Calculated properties

crystal & symmetry & method & remark & energy of mixing from Ru3Ni2Cu and Fe3Ni2Cu in the C2 structure [meV/atom] \\
\hline
Fe$_2$RuNi$_2$Cu & C2 & DFT-HSE06 & doubtful: it includes the strain energy of another functional's geometry & 27.03 \\